compound, symmetry, case, theory, "near-Fermi-level density of states (DOS, window half-width ≈ 0.4 eV) [states/eV per atom]"
strontium calcium iridium silicide (SrCaIr2Si2), "P4mm, No. 99", "neutral silicon vacancy (site 1 of 2), supercell of 24 atoms", r²SCAN-L, 0.500
lutetium tin oxide (Lu5Sn3O), "Fmmm, No. 69", "neutral oxygen vacancy, supercell of 36 atoms", r2SCAN, 0.556
intermetallic TaW3Mo4, "Pmmm, No. 47", "neutral tantalum vacancy, supercell of 32 atoms", r²SCAN+SOC, 0.535
AuGeAs2, "I-42d, No. 122", "silver dopant on a gold site, 1 out of 8", r²SCAN+SOC, 0.407